Simulation summary

We ran PET-OMat-S (machine-learned potential) on TaCuSi₂ (space group P4/nmm) (in the unit cell of HfCuSi₂) (remark: without LO-TO splitting) and found that its highest optical phonon frequency at Γ is 312 cm⁻¹.